According to r²SCAN+D3(BJ)+SOC, SnV₄Ta₃ in P4/mmm has a N(E) within ~0.4 eV of EF of 1.065 states/eV per atom.
At the r2SCAN level, neutral antisite Zn on the W sublattice in Zn₆W in Fm3̄m (28-atom cell) (remark: doubtful) shows a N(E) within ~0.4 eV of EF of 0.371 states/eV per atom.
According to PET-OMat-S (machine-learned potential), Bi incorporated on the Se sublattice (site 4 of 4) in MnTa₃Se₈ in Imm2 (1 in 16) (remark: not the ground state; doubtful: it includes the strain energy of another functional's geometry) has a substitution energy of 1.11 eV.
At the PET-OMAD-S (machine-learned potential) level, InNb₅ in P4/mmm shows a compression modulus of 140 GPa.